Calculated properties

crystal	case	functional	remark	result
non-crystalline MgSiO3	one H2O molecule, at one cell's bottleneck, in a ring of 1 Mg, 4 Si and 5 O atoms, centred 1.8 Å from the nearest atom of the undisturbed glass, closest contact H to O 1.57 Å	rev-vdW-DF2 on r2SCAN+rVV10 geometries	not checked against measurements; a learned potential made the glass; bonds of the glass change; for the intact gas, which may also react with the glass; a lower path may be missing	activation energy of permeability (peak of the lowest-barrier path across the glass, gas-phase reference) 1.58 eV; E_a for diffusion (highest transition state on the easiest route through the glass vs. the most stable site) 2.79 eV
non-crystalline Zr2Al2O7	one Ar atom, at one cell's bottleneck, in a ring of 6 Zr and 6 O atoms, centred 1.05 Å from the nearest atom of the undisturbed glass, closest contact Ar to O 2.49 Å	r2SCAN+rVV10	not checked against measurements; a learned potential made the glass; bonds of the glass change; one of the path's saddles is unconfirmed, so the barrier may be too low; a lower path may be missing	activation energy of permeability (peak of the lowest-barrier path across the glass, gas-phase reference) 6.93 eV; E_a for diffusion (highest transition state on the easiest route through the glass vs. the most stable site) 4.78 eV; zero-point energy correction to the permeation barrier 0.04 eV
non-crystalline CaMgSi2O6	one He atom, at one cell's bottleneck, in a ring of 1 Ca, 2 Mg, 3 Si and 6 O atoms, centred 1.65 Å from the nearest atom of the undisturbed glass, closest contact He to Ca 2.12 Å	rev-vdW-DF2 on r2SCAN+rVV10 geometries	not checked against measurements; a learned potential made the glass; bonds of the glass change	activation energy of permeability (peak of the lowest-barrier path across the glass, gas-phase reference) 0.88 eV; E_a for diffusion (highest transition state on the easiest route through the glass vs. the most stable site) 0.85 eV
non-crystalline GeS2	one NH3 molecule, bottleneck geometry for a single cell: centre to nearest atom of the empty glass 2.59 Å, shortest guest–glass separation H···S 2.41 Å	rev-vdW-DF2 on r2SCAN+rVV10 geometries	not checked against measurements; a learned potential made the glass; one of the path's saddles is unconfirmed, so the barrier may be too low; a lower path may be missing	activation energy of permeability (peak of the lowest-barrier path across the glass, gas-phase reference) 0.07 eV; E_a for diffusion (highest transition state on the easiest route through the glass vs. the most stable site) 0.89 eV
ordinary-density a-SiO2 constructed with a bond-switching algorithm	one Cl2 molecule, at one cell's bottleneck, in a ring of 7 Si and 7 O atoms, centred 1.94 Å from the nearest atom of the undisturbed glass, closest contact Cl to O 2.66 Å	PBE0-D3(BJ) on r2SCAN+rVV10 geometries	not checked against measurements; the glass is a bond-switching model	activation energy of permeability (peak of the lowest-barrier path across the glass, gas-phase reference) 1.84 eV; E_a for diffusion (highest transition state on the easiest route through the glass vs. the most stable site) 2.39 eV
SiOₓ glass (x = 1.5, simulated as Si44O66)	one triplet O2 molecule	rev-vdW-DF2 on r2SCAN+rVV10 geometries	not checked against measurements; the glass is a bond-switching model; the search can miss sites where the gas takes an electron or reacts	energy barrier for permeation from the gas phase to the highest saddle point on the most favourable path through the glass, median across 5 simulation cells 0.71 eV; energy barrier for diffusion along the easiest path through the glass (highest point minus lowest-energy site, median of 5 supercells) 0.94 eV
non-crystalline Al2SiO5	one Kr atom	r2SCAN+rVV10	not checked against measurements; a learned potential made the glass; in some cells one of the path's saddles is unconfirmed, so the barrier may be too low	energy barrier for permeation from the gas phase to the highest saddle point on the most favourable path through the glass, median across 5 simulation cells 3.57 eV; permeation barrier height ΔE‡ + ΔZPE (highest point of the easiest path through the glass minus the free gas, median of 5 cells) 3.59 eV
non-crystalline MgAl2O4	one Ar atom	rev-vdW-DF2 on r2SCAN+rVV10 geometries	not checked against measurements; a learned potential made the glass; in some cells a lower path may be missing	energy barrier for permeation from the gas phase to the highest saddle point on the most favourable path through the glass, median across 5 simulation cells 4.44 eV; energy barrier for diffusion along the easiest path through the glass (highest point minus lowest-energy site, median of 5 supercells) 3.29 eV
non-crystalline SnO2	one N2 molecule, at one cell's bottleneck, in a ring of 5 Sn and 5 O atoms, centred 1.75 Å from the nearest atom of the undisturbed glass, closest contact N to O 2.25 Å	r2SCAN+rVV10	not checked against measurements; a learned potential made the glass; bonds of the glass change; for the intact gas, which may also react with the glass	activation energy of permeability (peak of the lowest-barrier path across the glass, gas-phase reference) 4.95 eV; E_a for diffusion (highest transition state on the easiest route through the glass vs. the most stable site) 3.43 eV; zero-point energy correction to the permeation barrier 0.07 eV
non-crystalline Ga2O3	one triplet O2 molecule, at one cell's bottleneck, in a ring of 5 Ga and 5 O atoms, centred 1.44 Å from the nearest atom of the undisturbed glass, closest contact O to Ga 2.17 Å	rev-vdW-DF2 on r2SCAN+rVV10 geometries	not checked against measurements; a learned potential made the glass; bonds of the glass change; the search can miss sites where the gas takes an electron or reacts; the gas is partly an ion, which semilocal DFT favours	activation energy of permeability (peak of the lowest-barrier path across the glass, gas-phase reference) 3.09 eV; E_a for diffusion (highest transition state on the easiest route through the glass vs. the most stable site) 2.30 eV
non-crystalline LaAlO3	one N2 molecule	PBE0-D3(BJ) on r2SCAN+rVV10 geometries	not checked against measurements; a learned potential made the glass; in some cells a lower path may be missing, or the gas only turns or shifts at the saddle, or one of the path's saddles is unconfirmed, so the barrier may be too low, or what the saddle joins is unconfirmed, or the barrier is only a lower bound for its path, or the top is approximate, as no saddle converged	energy barrier for permeation from the gas phase to the highest saddle point on the most favourable path through the glass, median across 5 simulation cells 3.17 eV
non-crystalline TiSi2O6	one NH3 molecule	PBE0-D3(BJ) on r2SCAN+rVV10 geometries	not checked against measurements; a learned potential made the glass; in some cells one of the path's saddles is unconfirmed, so the barrier may be too low, or a lower path may be missing, or counted from a lower form of the glass	energy barrier for permeation from the gas phase to the highest saddle point on the most favourable path through the glass, median across 5 simulation cells 0.35 eV; energy barrier for diffusion along the easiest path through the glass (highest point minus lowest-energy site, median of 5 supercells) 1.36 eV
borosilicate glass with an atomic ratio B:Si = 4:15 (modeled as Si30B8O72)	one triplet O2 molecule, at one cell's bottleneck, in a ring of 8 Si and 8 O atoms, centred 1.98 Å from the nearest atom of the undisturbed glass, closest contact O to B 2.60 Å	r2SCAN+rVV10	not checked against measurements; the glass is a bond-switching model; the search can miss sites where the gas takes an electron or reacts	activation energy of permeability (peak of the lowest-barrier path across the glass, gas-phase reference) 0.40 eV; E_a for diffusion (highest transition state on the easiest route through the glass vs. the most stable site) 0.70 eV; zero-point energy correction to the permeation barrier 0.04 eV
non-crystalline GeSe2	one N2 molecule, bottleneck geometry for a single cell: centre to nearest atom of the empty glass 2.02 Å, shortest guest–glass separation N···Se 3.01 Å	r2SCAN+rVV10	not checked against measurements; a learned potential made the glass	activation energy of permeability (peak of the lowest-barrier path across the glass, gas-phase reference) 0.67 eV; E_a for diffusion (highest transition state on the easiest route through the glass vs. the most stable site) 0.82 eV; zero-point energy correction to the permeation barrier 0.03 eV
amorphous GeSe	one H2O molecule, at one cell's bottleneck, centred 1.98 Å from the nearest atom of the undisturbed glass, closest contact H to Se 2.06 Å	r2SCAN on r2SCAN+rVV10 geometries	not checked against measurements; a learned potential made the glass; a lower path may be missing	activation energy of permeability (peak of the lowest-barrier path across the glass, gas-phase reference) 0.81 eV; E_a for diffusion (highest transition state on the easiest route through the glass vs. the most stable site) 1.09 eV
non-crystalline La2Si2O7	one N2 molecule, bottleneck geometry for a single cell: centre to nearest atom of the empty glass 1.74 Å, shortest guest–glass separation N···O 2.43 Å	r2SCAN on r2SCAN+rVV10 geometries	not checked against measurements; a learned potential made the glass; bonds of the glass change; what the saddle joins is unconfirmed; a lower path may be missing; the top is approximate, as no saddle converged	activation energy of permeability (peak of the lowest-barrier path across the glass, gas-phase reference) 2.77 eV; E_a for diffusion (highest transition state on the easiest route through the glass vs. the most stable site) 2.68 eV
non-crystalline HfO2	one triplet O2 molecule, at one cell's bottleneck, in a ring of 4 Hf and 4 O atoms, centred 1.73 Å from the nearest atom of the undisturbed glass, closest contact O to O 2.17 Å	r2SCAN on r2SCAN+rVV10 geometries	not checked against measurements; a learned potential made the glass; bonds of the glass change; the search can miss sites where the gas takes an electron or reacts; for the intact gas, which may also react with the glass; the gas is partly an ion, which semilocal DFT favours; some of the gas's spin passes to the glass; a lower path may be missing; the top is approximate, as no saddle converged	activation energy of permeability (peak of the lowest-barrier path across the glass, gas-phase reference) 3.56 eV; E_a for diffusion (highest transition state on the easiest route through the glass vs. the most stable site) 2.85 eV
non-crystalline As2Se3	one He atom, bottleneck geometry for a single cell: centre to nearest atom of the empty glass 2.15 Å, shortest guest–glass separation He···Se 2.62 Å	PBE0-D3(BJ) on r2SCAN+rVV10 geometries	not checked against measurements; a learned potential made the glass; the top is approximate, as no saddle converged	activation energy of permeability (peak of the lowest-barrier path across the glass, gas-phase reference) 0.42 eV; E_a for diffusion (highest transition state on the easiest route through the glass vs. the most stable site) 0.42 eV
amorphous Si4O5N2	one NH3 molecule, at one cell's bottleneck, in a ring of 8 Si, 3 N and 5 O atoms, centred 2.03 Å from the nearest atom of the undisturbed glass, closest contact H to O 1.94 Å	r2SCAN on r2SCAN+rVV10 geometries	not checked against measurements; a learned potential made the glass; a lower path may be missing	activation energy of permeability (peak of the lowest-barrier path across the glass, gas-phase reference) 1.77 eV; E_a for diffusion (highest transition state on the easiest route through the glass vs. the most stable site) 2.36 eV
non-crystalline GeO2	one Ar atom	r2SCAN on r2SCAN+rVV10 geometries	not checked against measurements; a learned potential made the glass	energy barrier for permeation from the gas phase to the highest saddle point on the most favourable path through the glass, median across 5 simulation cells 1.18 eV; energy barrier for diffusion along the easiest path through the glass (highest point minus lowest-energy site, median of 5 supercells) 1.26 eV
a-Si:H with 10 at.% H (H12Si108 model)	one Kr atom	r2SCAN on r2SCAN+rVV10 geometries	not checked against measurements; a learned potential made the glass; in some cells a lower path may be missing	energy barrier for permeation from the gas phase to the highest saddle point on the most favourable path through the glass, median across 5 simulation cells 5.18 eV; energy barrier for diffusion along the easiest path through the glass (highest point minus lowest-energy site, median of 5 supercells) 5.13 eV
non-crystalline Ta2O5	one triplet O2 molecule, at one cell's bottleneck, in a ring of 6 Ta and 6 O atoms, centred 1.72 Å from the nearest atom of the undisturbed glass, closest contact O to O 2.51 Å	r2SCAN on r2SCAN+rVV10 geometries	not checked against measurements; a learned potential made the glass; the search can miss sites where the gas takes an electron or reacts	activation energy of permeability (peak of the lowest-barrier path across the glass, gas-phase reference) 1.07 eV; E_a for diffusion (highest transition state on the easiest route through the glass vs. the most stable site) 0.99 eV
non-crystalline Hf2Si2O5N2	one Ar atom, at one cell's bottleneck, in a ring of 2 Hf, 4 Si, 2 N and 4 O atoms, centred 1.83 Å from the nearest atom of the undisturbed glass, closest contact Ar to O 2.43 Å	r2SCAN on r2SCAN+rVV10 geometries	not checked against measurements; a learned potential made the glass	activation energy of permeability (peak of the lowest-barrier path across the glass, gas-phase reference) 3.25 eV; E_a for diffusion (highest transition state on the easiest route through the glass vs. the most stable site) 2.90 eV
amorphous Al3O3N	one Kr atom, at one cell's bottleneck, centred 1.16 Å from the nearest atom of the undisturbed glass, closest contact Kr to Al 2.45 Å	rev-vdW-DF2 on r2SCAN+rVV10 geometries	not checked against measurements; a learned potential made the glass; bonds of the glass change; the gas only turns or shifts at the saddle; a lower path may be missing	activation energy of permeability (peak of the lowest-barrier path across the glass, gas-phase reference) 6.20 eV; E_a for diffusion (highest transition state on the easiest route through the glass vs. the most stable site) 4.35 eV
non-crystalline Na2Si2O5	one H2O molecule	rev-vdW-DF2 on r2SCAN+rVV10 geometries	not checked against measurements; a learned potential made the glass; for the intact gas, which may also react with the glass; in some cells one of the path's saddles is unconfirmed, so the barrier may be too low, or a lower path may be missing	energy barrier for permeation from the gas phase to the highest saddle point on the most favourable path through the glass, median across 5 simulation cells 0.38 eV; energy barrier for diffusion along the easiest path through the glass (highest point minus lowest-energy site, median of 5 supercells) 1.39 eV
non-crystalline TiO2	one triplet O2 molecule, bottleneck geometry for a single cell: centre to nearest atom of the empty glass 1.35 Å, shortest guest–glass separation O···Ti 2.16 Å	r2SCAN on r2SCAN+rVV10 geometries	not checked against measurements; a learned potential made the glass; bonds of the glass change; the search can miss sites where the gas takes an electron or reacts; what the saddle joins is unconfirmed; the gas is partly an ion, which semilocal DFT favours; some of the gas's spin passes to the glass; the barrier is only a lower bound for its path; a lower path may be missing; the top is approximate, as no saddle converged	activation energy of permeability (peak of the lowest-barrier path across the glass, gas-phase reference) 3.74 eV; E_a for diffusion (highest transition state on the easiest route through the glass vs. the most stable site) 2.89 eV
amorphous Y2Si2O7	one Ne atom, at one cell's bottleneck, in a ring of 3 Y, 2 Si and 5 O atoms, centred 1.42 Å from the nearest atom of the undisturbed glass, closest contact Ne to O 2.32 Å	r2SCAN+rVV10	not checked against measurements; a learned potential made the glass; bonds of the glass change	activation energy of permeability (peak of the lowest-barrier path across the glass, gas-phase reference) 1.32 eV; E_a for diffusion (highest transition state on the easiest route through the glass vs. the most stable site) 1.33 eV; zero-point energy correction to the permeation barrier 0.04 eV
amorphous SiO2 with one OH group per six Si atoms (Si36O75H6 model)	one NO molecule, bottleneck geometry for a single cell: centre to nearest atom of the empty glass 2.35 Å, shortest guest–glass separation N···O 2.58 Å	rev-vdW-DF2 on r2SCAN+rVV10 geometries	not checked against measurements; the glass is a bond-switching model; the search can miss sites where the gas takes an electron or reacts	activation energy of permeability (peak of the lowest-barrier path across the glass, gas-phase reference) 0.21 eV; E_a for diffusion (highest transition state on the easiest route through the glass vs. the most stable site) 0.57 eV
non-crystalline ZrSiO4	one H2O molecule, at one cell's bottleneck, in a ring of 2 Zr, 4 Si and 6 O atoms, centred 2.05 Å from the nearest atom of the undisturbed glass, closest contact H to O 1.90 Å	PBE0-D3(BJ) on r2SCAN+rVV10 geometries	not checked against measurements; a learned potential made the glass; bonds of the glass change; for the intact gas, which may also react with the glass; one of the path's saddles is unconfirmed, so the barrier may be too low; a lower path may be missing	activation energy of permeability (peak of the lowest-barrier path across the glass, gas-phase reference) 0.39 eV; E_a for diffusion (highest transition state on the easiest route through the glass vs. the most stable site) 1.51 eV
non-crystalline Ta3N5	one Ar atom, at one cell's bottleneck, in a ring of 5 Ta and 5 N atoms, centred 1.68 Å from the nearest atom of the undisturbed glass, closest contact Ar to N 2.50 Å	rev-vdW-DF2 on r2SCAN+rVV10 geometries	not checked against measurements; a learned potential made the glass; bonds of the glass change; a lower path may be missing	activation energy of permeability (peak of the lowest-barrier path across the glass, gas-phase reference) 4.88 eV; E_a for diffusion (highest transition state on the easiest route through the glass vs. the most stable site) 4.71 eV